Within DFT-PBEsol, monoclinic RuRhCo4 intermetallic (C2/m) is found to have a mean distance from the Rh site to its 12 nearest neighbours of 2.572 Å.
Within DFT-PBEsol, RhCo5 (C2/m) is found to have a mean distance from the Rh site to its 12 nearest neighbours of 2.532 Å.
Within DFT (r2SCAN), monoclinic Cr3Rh7 intermetallic (C2/m) (remark: not the ground state) is found to have a mean distance from the Rh site to its 12 nearest neighbours of 2.680 Å.